With r2SCAN ΔSCF on r2SCAN+rVV10 geometries, we obtain for a surface Zn atom (bonded to 4 O, and to O of the adsorbate; 2.5 Å below the adsorbate-free surface's top heavy atom) beside reacted CO2 (turned into CHO3 (with OH from the slab, on In and Zn)) on amorphous InGaZnO4 with a surface OH density of 6.9 nm⁻² (coverage 0.86 per nm²) (remark: its lab check passed, but had no case like this; one small patch, and a learned potential made the glass; the surface is metastable, as it has a lower form; its calibration, in a metal, may not carry over; other products may be lower) a core-level Zn 2p3/2 binding energy (from the vacuum level of the adsorbate-free surface, calibrated to one measured line) of 1026.00 eV.